When Si on C's site next to a vacancy of C in 4H-SiC in P63mc (on the quasi-cubic site of C and the quasi-cubic site of C, net spin 0 μB at charge +2 and 1 μB at charge +1) is calculated with r2SCAN (remark: such values missed their lab check), the emission FWHM at 0 K for electron capture in charge state +2 is 0.36 eV.